First-principles data

According to r2SCAN+SOC, PbCN2 [Pnma] has an undoped conductivity σ along lattice vector a divided by scattering time τ at 900 K of 0.00024 ×10¹⁸ per Ω m s, a conductivity-to-relaxation-time ratio (undoped, b direction, 900 K) of 0.00011 ×10¹⁸ per Ω m s and an intrinsic electrical conductivity in the c direction divided by the relaxation time at 900 K of 0.00012 ×10¹⁸ per Ω m s.

According to r2SCAN+rVV10 with HSE06 band edges, tetragonal BaTiO3(100) on monoclinic BiS2(10-1) (remark: this method missed its lab check) has a conduction-band edge of BaTiO3 above that of BiS2 of 0.24 eV.